formula  symmetry  method  ħω_p [eV]  √⟨v_F²⟩ [×10⁵ m/s]  ρ0 × λ [×10⁻¹⁶ Ω m²]  lowest plasma frequency ωp [eV]  largest principal plasma frequency [eV]  resistivity scaling figure of merit ρλ for the best axis [×10⁻¹⁶ Ω m²]
Pd6MgAs4  P-6m2  r²SCAN  3.34  4.12  20.2  2.82  4.20  14.2